Calculated properties

GaN(0001) with 3/4 ML OH and 1/4 ML H₂O on the top-layer Ga atoms, full inhibitor layer of aniline (bound by aniline + OH* → C6H6N* + H2O), 1.05 nm² cell, 2.9 molecules per nm² by r2SCAN+rVV10 (remark: this method missed its lab check on layers' densities and losses; sensitive to the site; some protons have moved; the slab has a lower form; this layer may not form) → mean reaction energy per molecule 0.09 eV
OH-terminated amorphous HfO₂ (6.7 OH nm⁻²), full inhibitor layer of (dimethylamino)dimethyl(octyl)silane (bound by SiMe2(nOct)(NMe2) + H* → SiC10H23* + C2H7N), 1.19 nm² cell, 2.5 molecules per nm² by HSE06-D3(BJ)//r2SCAN+rVV10 (remark: r2SCAN+rVV10 missed its lab check on layers' densities and losses; one patch of a glass that a learned potential made; sensitive to the site; this layer may not form) → mean reaction energy per molecule -1.36 eV
clean Mo(110) surface, full inhibitor layer of (dimethylamino)dimethyl(3,3,3-trifluoropropyl)silane (bound by SiMe2(C2H4CF3)(NMe2) → SiC7H15NF3* + ½ H2), 1.54 nm² cell, 2.0 molecules per nm² by optB88-vdW//r2SCAN+rVV10 (remark: r2SCAN+rVV10 missed its lab check on layers' densities and losses) → mean reaction energy per molecule -1.39 eV
clean TiN (100) facet, full inhibitor layer of acetone (bound by acetone → C3H5O* + ½ H2), 1.78 nm² cell, 3.4 molecules per nm² by r2SCAN+rVV10 (remark: this method missed its lab check on layers' densities and losses) → mean reaction energy per molecule -1.39 eV
uncovered cubic TaN(100) in a distorted form, full inhibitor layer of butylphosphonic acid (bound by BuPO3H2 → PC4H10O3* + ½ H2), 1.54 nm² cell, 5.2 molecules per nm² by optB88-vdW//r2SCAN+rVV10 (remark: r2SCAN+rVV10 missed its lab check on layers' densities and losses; its electronic state is in doubt; r2SCAN+rVV10's magnetism here may be an artefact) → mean reaction energy per molecule -4.16 eV
clean W(110) surface, full inhibitor layer of (tert-butyl)(dimethylamino)dimethylsilane (bound by SiMe2(tBu)(NMe2) → SiC8H20N* + ½ H2), 1.48 nm² cell, 2.0 molecules per nm² by rev-vdW-DF2//r2SCAN+rVV10 (remark: r2SCAN+rVV10 missed its lab check on layers' densities and losses; its electronic state is in doubt) → mean reaction energy per molecule -1.16 eV
clean Ru(101̄0) surface, full inhibitor layer of aniline (bound by aniline → C6H6N* + ½ H2), 0.92 nm² cell, 3.3 molecules per nm² by optB88-vdW//r2SCAN+rVV10 (remark: r2SCAN+rVV10 missed its lab check on layers' densities and losses; its electronic state is in doubt; this form may be reached only by further steps) → mean reaction energy per molecule -1.88 eV